Compound & Functional & Interface energy E_int [J m⁻²] \\
\hline
LaSi on Si(001), with segregated Sr & r2SCAN & 0.43 \\